## MnSn (P6/mmm), (10-10) slab, thickness t = 12.3 Å
r²SCAN results
work function: 4.35 eV

## full-Heusler TiRu2Ge, (110) slab, thickness t = 10.6 Å
GGA-PBEsol results
work function: 4.44 eV

## Ca2PdAu, (010) slab, thickness ≈ 9 Å, indices referred to the ordered cell, Cu substituted for the outermost Au
HISS+SOC results
work function: 2.91 eV

## CoPtCu4 (P-3m1), (10-10) slab, thickness t = 9.0 Å
HSE results
work function: 4.61 eV

## Ba2Ag2Sn, (010) slab, thickness ≈ 13 Å, indices referred to the ordered cell, Cu substituted for the outermost Ag
GGA-PBEsol results
work function: 2.79 eV

## Ba8Pt3Pd2 (C2/m), (110) slab, thickness t = 22.9 Å
HISS results
remark: doubtful: the differences between the cells may be largely numerical noise or rounding
work function: 2.23 eV

## PtNb2S6, sheet
WC results
work function: 5.62 eV

## SnTiNb2S8 (Cm), 2D sheet, 1L nanosheet
r²SCAN results
work function: 5.92 eV